rev-vdW-DF2 gives the reaction SiH3I* → SiH3* + I* on Mo(321) (remark: this method missed its lab check; it probably has a faster way to split; no saddle, as the path falls straight to the products; a reactant or product has no intact minimum) an energy of the proposed path's top relative to the gas-phase reactant of -2.20 eV.
optB88-vdW//rev-vdW-DF2 gives the reaction O3* → O2* + O* on Ru(10-11) (remark: the same calculation in rev-vdW-DF2 missed its lab check; it probably has a faster way to split; no saddle, as the path falls straight to the products; a reactant or product has no intact minimum) an energy of the proposed path's top relative to the gas-phase reactant of -4.33 eV.
RPBE//rev-vdW-DF2 predicts that the reaction WO2Br2* → WOBr2* + O* on W(110) (remark: the barrier may be far too high, as the path may not begin at the reactant's lowest pose; no saddle, as the path falls straight to the products; further bonds break past the saddle) has an energy of the proposed path's top relative to the gas-phase reactant of -2.31 eV.
r2SCAN+rVV10//rev-vdW-DF2 gives BHF₂(a) → BF₂(a) + H(a) on the Ir(111) facet (remark: the same calculation in rev-vdW-DF2 missed its lab check; no saddle was found on the path; a reactant or product has no intact minimum) an energy of the proposed path's top relative to the gas-phase reactant of -0.31 eV.
optB88-vdW//rev-vdW-DF2 predicts that dissociative splitting of I2(ads) to 2 I(ads) over Al-terminated Al₃Ti (110) (remark: the same calculation in rev-vdW-DF2 missed its lab check; no saddle, as the path falls straight to the products; a reactant or product has no intact minimum) has an energy of the proposed path's top relative to the gas-phase reactant of -2.71 eV.
r2SCAN+rVV10//rev-vdW-DF2 gives the reaction Zn(C2H5)Cl* → Zn(C2H5)* + Cl* on Rh(111) (remark: the same calculation in rev-vdW-DF2 missed its lab check; no saddle, as the path falls straight to the products; the slab's lower magnetic state isn't used; a reactant or product has no intact minimum) an energy of the proposed path's top relative to the gas-phase reactant of -2.14 eV.